{"formula": "Ga4P3N", "sg": "Pm-3m", "xc": "PBEsol", "average volume per atom [Å3/atom]": 15}